Simulation summary

Mn4PbSe2Te3 (space group I-4m2, #119), same cell size and shape as PbCd4Se2Te3 by DFT-HSE06 -> net spin moment 2.0 μB/atom
Co3FeV2 (space group C2, #5), +1.5% biaxial strain parallel to (001) by DFT-r2SCAN (remark: doubtful) -> net spin moment 0.9 μB/atom